DFT-HSE06 run on Si dangling bond (backed by three C) with N in place of the Si near the interface of SiO2 on the polar faces of 4H-SiC (model 3), 0.7 Å deep in 4H-SiC, interface 1, Si-face (0001) 4H-SiC/SiO2 (remark: one site in one model; one charge is only metastable; the defect moves or rebonds away from this site; this method missed its lab check) finished: transition level above valence band of 4H-SiC (+2/+1) = -0.24 eV